Computed values

LAK on r2SCAN geometries run on amorphous InGaZnO4 of low density (5.24 g/cm³), O atom (bonded to 2 In and 1 Ga; 2.81 Å from the defect) at an O vacancy holding one H (charge +1; as H on metal; the missing O was bonded to 2 Ga and 2 Zn; nearest metals Ga at 1.8 Å, Ga at 1.9 Å, Zn at 2.6 Å, Zn at 3.3 Å and Zn at 3.6 Å) (remark: such values missed their lab check; a learned potential made the glass) finished: quadrupole coupling C_Q of ¹⁷O = 4.30 MHz